Computed values

Compound & Symmetry & System & Functional & Remark & Direction-averaged hole mass mh (harmonic mean) [mₑ] \\
\hline
Br3CsMn & P63/mmc, #194 & -1% (0001) biaxial strain & PBEsol & not the ground state; doubtful & 1.049 \\
C6H9N3O2 & P21 & - & AK13 & - & 5.004 \\